First-principles data

Na8Tl7Ni8(BF4)F44 (P1) was studied in HSE06 hybrid DFT (remark: the magnetic order is undecided), where its maximum magnetic moment on an individual atom equals 1.76 Bohr magnetons, its volume magnetization μ0M equals 0.00 T and its energy of the lowest non-ferromagnetic order relative to the ferromagnetic state equals 0.0 meV per magnetic atom. La5Ga2Sb2 (Cmce) was studied in r2SCAN meta-GGA, where its maximum magnetic moment on an individual atom equals 0.17 Bohr magnetons, its volume magnetization μ0M equals 0.04 T and its absolute DOS spin polarization at EF equals 67 %. PdSbO4 (I41md) was studied in r2SCAN meta-GGA, where its maximum magnetic moment on an individual atom equals 0.66 Bohr magnetons, its volume magnetization μ0M equals 0.17 T, its absolute DOS spin polarization at EF equals 99 % and its energy of the lowest non-ferromagnetic order relative to the ferromagnetic state equals 13 meV per magnetic atom. Rb2VO3 (Cmcm) was studied in r2SCAN+U (remark: the magnetic order is undecided), where its maximum magnetic moment on an individual atom equals 0.75 Bohr magnetons, its volume magnetization μ0M equals 0.11 T and its energy of the lowest non-ferromagnetic order relative to the ferromagnetic state equals 0.0 meV per magnetic atom. Within B3LYP, Cd11Ti(CN2)12 (C2/m) (remark: the magnetic order is undecided) is found to have a maximum magnetic moment on an individual atom of 1.39 Bohr magnetons and a volume magnetization μ0M of 0.04 T. Within r2SCAN meta-GGA, GdWO4Cl (C2/m) (remark: the magnetic order is undecided) is found to have a maximum magnetic moment on an individual atom of 6.88 Bohr magnetons, a volume magnetization μ0M of 0.00 T and an energy of the lowest non-ferromagnetic order relative to the ferromagnetic state of 0.0 meV per magnetic atom. PaVB4 (Cmmm) was studied in r2SCAN meta-GGA, where its maximum magnetic moment on an individual atom equals 0.71 Bohr magnetons, its volume magnetization μ0M equals 0.00 T, its absolute DOS spin polarization at EF equals 0.00 % and its energy of the lowest non-ferromagnetic order relative to the ferromagnetic state equals -36 meV per magnetic atom. Y6IrO12 (R-3) was studied in r2SCAN meta-GGA, where its maximum magnetic moment on an individual atom equals 1.22 Bohr magnetons, its volume magnetization μ0M equals 0.00 T and its energy of the lowest non-ferromagnetic order relative to the ferromagnetic state equals -2 meV per magnetic atom. Fe4Ti2O9 (P-3) was studied in r2SCAN meta-GGA (remark: the magnetic order is undecided), where its maximum magnetic moment on an individual atom equals 3.71 Bohr magnetons, its volume magnetization μ0M equals 0.61 T and its energy of the lowest non-ferromagnetic order relative to the ferromagnetic state equals -128 meV per magnetic atom. La12CoNi23Rh36 (P-6m2) was studied in r2SCAN meta-GGA, where its maximum magnetic moment on an individual atom equals 2.02 Bohr magnetons, its volume magnetization μ0M equals 0.02 T, its absolute DOS spin polarization at EF equals 0.00 % and its energy of the lowest non-ferromagnetic order relative to the ferromagnetic state equals 4 meV per magnetic atom. Within r2SCAN meta-GGA, Gd7TmGa8O24 (Cm) (remark: 4f moments left out; the magnetic order is undecided) is found to have a maximum magnetic moment on an individual atom of 6.86 Bohr magnetons, a volume magnetization μ0M of 0.18 T and an energy of the lowest non-ferromagnetic order relative to the ferromagnetic state of -2 meV per magnetic atom. Ni2HTeO6 (P1) was studied in r2SCAN meta-GGA, where its maximum magnetic moment on an individual atom equals 1.57 Bohr magnetons, its volume magnetization μ0M equals 0.00 T and its energy of the lowest non-ferromagnetic order relative to the ferromagnetic state equals -25 meV per magnetic atom.